Calculated properties

At the LAK ΔSCF on r2SCAN geometries level, an O atom (neighbours Ga at 1.80 Å (which has 4 O), Zn at 1.94 Å (4 O), Zn at 1.95 Å (4 O)) in a-InGaZnO<sub>4</sub> model prepared by cooling at 3 K/ps (non-defective cell, melt-quench realization 1) (remark: not checked against measurements; a learned potential made the glass) shows a core-level O 1s binding-energy shift (relative to its element's mean in the defect-free film) of -0.34 eV.
At the r2SCAN ΔSCF on r2SCAN+rVV10 geometries level, an O atom (in C5H2F6O2; bonded to C, and to Si of the surface; accepting an H bond from O) of reacted hexafluoroacetylacetone (enol) (turned into C6H5F6O2 (with CH3 from the slab, on Si)) on amorphous SiO2 with 4.1 Si-CH3 per nm² (coverage 0.69 per nm²) (remark: not checked against measurements; one small patch, and a learned potential made the glass; other products may be lower) shows a core-level O 1s binding-energy shift (relative to O bonded to C in gaseous Hhfac) of -1.14 eV, an initial-state part of the O 1s shift (relative to O bonded to C in gaseous Hhfac) of -0.56 eV and a final-state (screening) part of the O 1s shift (relative to O bonded to C in gaseous Hhfac) of -0.58 eV.